Simulation summary

compound	space group	case	functional	root-mean-square displacement of the atoms from their lattice sites [Å]	largest principal strain against the perfect crystal at equal volume (in any cell, uncertain by up to 2 points) [%]
cubic Ir (iridium)	Fm-3m, no. 225	Ta randomly substituted for Ir, 5.8 defects per 100 lattice sites	PBEsol	0.03	0.1
Al3Y	P63/mmc	randomly placed Al atoms on Y sites, 6.2 per 100 lattice sites, or 25% of the Y sites	PBEsol	0.19	2.9